DFT results

amorphous InGaZnO4, O atom (bonded to 2 In and 2 Zn; to 2 In and 1 Zn without the defect; 3.18 Å from the defect) at interstitial H (charge +1; as a hydroxyl; nearest metals Zn at 2.3 Å, Zn at 2.3 Å, Zn at 2.5 Å, In at 2.6 Å and Ga at 2.9 Å)
functional: r²SCAN
remark: such values missed their lab check; a learned potential made the glass
¹⁷O NMR quadrupolar coupling parameter C_Q: 3.00 MHz
ηQ: 0.39